At the DFT-r2SCAN level, BaAgPb in P-6m2 shows a magnetic moment per atom of 0.0 μ_B/atom.
At the DFT-r2SCAN level, LiSbS₂ in #166 shows a magnetic moment per atom of 0.0 μ_B/atom.
At the r²SCAN+U level, CaMnSe₂O₆ in #7 shows a cell volume per atom of 14 A^3/atom.
According to DFT-r2SCAN, the calcium ruthenium rhodium boride CaRuRh₂B₂ in #65 has a largest atom-resolved magnetic moment of 0.27 μ_B, a magnetization of 0.00 T, a spin polarization ratio at the Fermi energy (absolute value) of 0.0 % and an energy change from FM to the most stable non-FM ordering of -4 meV per magnetic atom.